[HISS + one-dimensional multiphonon theory with HSE06 coupling] beta-Si₃N₄ in P6₃/m, Oᵢ-O_N, N site, CN = 3 (Si), d_avg = 1.73 Å, M = 1 μB (q = 0), 0 μB (q = -1) (remark: from an extrapolated curve; near or past the s-wave limit, so it only shows fast capture; such values missed their lab check badly, and real capture can be far faster): direct non-radiative multiphonon capture cross-section for holes at 300 K, defect initially in charge state -1 = 2.9e-13 cm²
[r2SCAN + one-dimensional multiphonon theory with HSE06 coupling] 4H-SiC in P6₃mc, Mg_Si-C_Si, both on k sites of Si, spin moment 1 μB in charge state -1 and 0 μB in charge state -2 (remark: other routes probably dominate; such values missed their lab check badly, and real capture can be far faster): σ_n (direct multiphonon, 300 K, q = -1) = 3.8e-21 cm²
[HISS + one-dimensional multiphonon theory with HSE06 coupling] monoclinic HfO₂, Hᵢ-S_O, O site, CN = 3 (Hf), d_avg = 2.08 Å, M = 1 μB (q = 0), 0 μB (q = -1) (remark: one charge is never the lowest (negative U); depends on where the coupling is taken; such values missed their lab check badly, and real capture can be far faster): σ_n (direct multiphonon, 300 K, q = 0) = 1.9e-16 cm²
[HSE06 + one-dimensional multiphonon theory] diamond cubic Si in Fd-3m, Al on Si's site next to N on Si's site, net spin 0 μB at charge 0 and 1 μB at charge -1 (remark: such values missed their lab check badly, and real capture can be far faster): σ_n (direct multiphonon, 300 K, q = 0) = 1.8e-16 cm², σ_n (direct multiphonon, 150 K, q = 0) = 6.4e-18 cm², σ_n (direct multiphonon, 450 K, q = 0) = 5.4e-16 cm², electron capture coefficient C_n at 300 K by direct multiphonon capture, initial charge state 0 = 3.8e-09 cm³/s, thermal activation energy of σ_n near 300 K, electron capture at q = 0 = 0.09 eV
[r2SCAN + one-dimensional multiphonon theory with HSE06 coupling] beta-Ga₂O₃, V_Ga-N_O, 4 O around the Ga site (mean 1.84 Å) and 3 Ga around the O site (mean 1.87 Å), M = 1 μ_B for charge -1, 0 μ_B for charge -2, charge -1 in its metastable form (remark: one charge is never the lowest (negative U); the host also self-traps holes; from an extrapolated curve; near or past the s-wave limit, so it only shows fast capture; depends on where the coupling is taken; such values missed their lab check badly, and real capture can be far faster): direct non-radiative multiphonon capture cross-section for holes at 300 K, defect initially in charge state -2 = 1.1e-12 cm²
[HSE06 + one-dimensional multiphonon theory] hafnon (HfSiO₄), Cu_Hf center, spin state with total moment 3 μB for defect charge 0 and 2 μB for defect charge -1 (remark: the same atoms are lower as another defect; the spin is unsure; from an extrapolated curve; near or past the s-wave limit, so it only shows fast capture; such values missed their lab check badly, and real capture can be far faster): direct non-radiative multiphonon capture cross-section for holes at 300 K, defect initially in charge state -1 = 1.1e-13 cm², direct non-radiative multiphonon capture cross-section for holes at 150 K, defect initially in charge state -1 = 2.2e-13 cm², direct non-radiative multiphonon capture cross-section for holes at 450 K, defect initially in charge state -1 = 7e-14 cm², hole trapping coefficient at 300 K via direct multiphonon emission, trap charge state -1 prior to capture = 6.7e-07 cm³/s, local Arrhenius activation energy of the cross-section for capturing a hole at charge -1, near 300 K = -0.03 eV
[r2SCAN + one-dimensional multiphonon theory with HSE06 coupling] alpha-Al₂O₃, Wᵢ center, spin state with total moment 1 μB for defect charge -1 and 0 μB for defect charge -2 (remark: one charge is never the lowest (negative U); such values missed their lab check badly, and real capture can be far faster): σ_n (direct multiphonon, 300 K, q = -1) = 8.4e-18 cm²
[HSE06 + one-dimensional multiphonon theory] rutile (TiO₂), Tc_Ti center, spin state with total moment 2 μB for defect charge +1 and 3 μB for defect charge 0 (remark: depends on the cell's size; the host also self-traps holes; from an extrapolated curve; depends on where the coupling is taken; such values missed their lab check badly, and real capture can be far faster): direct non-radiative multiphonon capture cross-section for holes at 300 K, defect initially in charge state 0 = 1.5e-19 cm², direct non-radiative multiphonon capture cross-section for holes at 150 K, defect initially in charge state 0 = 1.2e-19 cm², direct non-radiative multiphonon capture cross-section for holes at 450 K, defect initially in charge state 0 = 1.9e-19 cm², hole trapping coefficient at 300 K via direct multiphonon emission, trap charge state 0 prior to capture = 1.1e-12 cm³/s, local Arrhenius activation energy of the cross-section for capturing a hole at charge 0, near 300 K = 0.01 eV
[HSE06 + one-dimensional multiphonon theory] AlN, V_N-Be_Al, spin state with total moment 0 μB for defect charge 0 and 1 μB for defect charge -1 (remark: such values missed their lab check badly, and real capture can be far faster): σ_n (direct multiphonon, 300 K, q = 0) = 4.5e-16 cm², σ_n (direct multiphonon, 150 K, q = 0) = 6.5e-16 cm², σ_n (direct multiphonon, 450 K, q = 0) = 3.6e-16 cm², electron capture coefficient C_n at 300 K by direct multiphonon capture, initial charge state 0 = 9.6e-09 cm³/s, thermal activation energy of σ_n near 300 K, electron capture at q = 0 = -0.01 eV
[DD-r2SCAN + one-dimensional multiphonon theory with HSE06 coupling] bixbyite In₂O₃, V_In-Ga_In, In sites: CN = 6 to O, d_avg = 2.19 Å, and CN = 6 to O, d_avg = 2.19 Å, M = 2 μB (q = +1), 1 μB (q = 0) (remark: the same atoms are lower as another defect; the host also self-traps holes; from an extrapolated curve; such values missed their lab check badly, and real capture can be far faster): direct non-radiative multiphonon capture cross-section for holes at 300 K, defect initially in charge state 0 = 1.4e-15 cm²
[r2SCAN + one-dimensional multiphonon theory with HSE06 coupling] GaN, Sc_Ga-F_N, spin state with total moment 1 μB for defect charge +1 and 0 μB for defect charge 0 (remark: one charge is never the lowest (negative U); it has rearranged away from the named sites; such values missed their lab check badly, and real capture can be far faster): direct non-radiative multiphonon capture cross-section for holes at 300 K, defect initially in charge state 0 = 7.3e-17 cm²
[DD-r2SCAN + one-dimensional multiphonon theory with HSE06 coupling] wurtzite BeO in P63mc, B on Be's site, net spin 0 μB at charge -3 and 1 μB at charge -4, in a metastable form at charge -3 (remark: the same atoms are lower as another defect; an unsure charge correction; the repulsion is overstated; such values missed their lab check badly, and real capture can be far faster): σ_n (direct multiphonon, 300 K, q = -3) = 1.7e-23 cm²
[HISS + one-dimensional multiphonon theory with HSE06 coupling] GaAs, Na_Ga center, spin state with total moment 1 μB for defect charge -1 and 0 μB for defect charge -2 (remark: from an extrapolated curve; such values missed their lab check badly, and real capture can be far faster): direct non-radiative multiphonon capture cross-section for holes at 300 K, defect initially in charge state -2 = 7.5e-15 cm²
[r2SCAN + one-dimensional multiphonon theory with HSE06 coupling] monoclinic InGaZnO₄ in P2/m, V_Zn-Sn_Ga, cation-ordered cell, M = 1 μB at charge 0, M = 0 μB at charge -1 (remark: one charge is never the lowest (negative U); such values missed their lab check badly, and real capture can be far faster): σ_n (direct multiphonon, 300 K, q = 0) = 8.2e-21 cm²
[DD-r2SCAN + one-dimensional multiphonon theory with HSE06 coupling] tetragonal SrTiO₃ in I4/mcm, Cu_Ti center, spin state with total moment 2 μB for defect charge -1 and 1 μB for defect charge -2 (remark: depends on the cell's size; may include a distortion of the host itself; from an extrapolated curve; depends on where the coupling is taken; such values missed their lab check badly, and real capture can be far faster): σ_n (direct multiphonon, 300 K, q = -1) = 1.6e-18 cm²
[HISS + one-dimensional multiphonon theory with HSE06 coupling] cubic Y2O3 in Ia-3, Ni on Y's site, on the Y site with 6 O neighbours at a mean 2.28 Å, net spin 1 μB at charge +2 and 0 μB at charge +1, in a metastable form at charge +2 (remark: the same atoms are lower as another defect; the carrier changes its orbital on the way; the host also self-traps holes; from an extrapolated curve; such values missed their lab check badly, and real capture can be far faster): direct non-radiative multiphonon capture cross-section for holes at 300 K, defect initially in charge state +1 = 7e-19 cm²
[DD-r2SCAN + one-dimensional multiphonon theory with HSE06 coupling] A-type La₂O₃, Ge_La center, μ_tot(q = 0) = 1 μB, μ_tot(q = -1) = 0 μB, q = -1 in a metastable atomic configuration (remark: one charge is never the lowest (negative U); one vibration describes it poorly; the host also self-traps holes; other routes probably dominate; such values missed their lab check badly, and real capture can be far faster): direct non-radiative multiphonon capture cross-section for holes at 300 K, defect initially in charge state -1 = 3.4e-22 cm²
[HSE06 + one-dimensional multiphonon theory] orthorhombic Si₂N₂O in Cmc2₁, O_N center, μ_tot(q = -1) = 0 μB, μ_tot(q = -2) = 1 μB, q = -1 in a metastable atomic configuration (remark: one charge is never the lowest (negative U); such values missed their lab check badly, and real capture can be far faster): σ_n (direct multiphonon, 300 K, q = -1) = 4.7e-22 cm², σ_n (direct multiphonon, 450 K, q = -1) = 2.3e-20 cm², electron capture coefficient C_n at 300 K by direct multiphonon capture, initial charge state -1 = 8.2e-15 cm³/s, thermal activation energy of σ_n near 300 K, electron capture at q = -1 = 0.28 eV
[r2SCAN + one-dimensional multiphonon theory with HSE06 coupling] monoclinic ZrO₂ in P2₁/c, Nᵢ center, μ_tot(q = 0) = 1 μB, μ_tot(q = -1) = 0 μB, q = 0 in a metastable atomic configuration (remark: one charge is never the lowest (negative U); depends on where the coupling is taken; such values missed their lab check badly, and real capture can be far faster): σ_n (direct multiphonon, 300 K, q = 0) = 2e-19 cm²
[DD-r2SCAN + one-dimensional multiphonon theory with HSE06 coupling] HfZrO₄ in Pc, V_Hf center, spin state with total moment 1 μB for defect charge -1 and 0 μB for defect charge -2 (remark: the host also self-traps holes; from an extrapolated curve; near or past the s-wave limit, so it only shows fast capture; such values missed their lab check badly, and real capture can be far faster): direct non-radiative multiphonon capture cross-section for holes at 300 K, defect initially in charge state -2 = 9.8e-15 cm²
[HISS + one-dimensional multiphonon theory with HSE06 coupling] alpha-quartz SiO₂, F_O-C_O, spin state with total moment 1 μB for defect charge 0 and 0 μB for defect charge -1 (remark: such values missed their lab check badly, and real capture can be far faster): σ_n (direct multiphonon, 300 K, q = 0) = 1.9e-24 cm²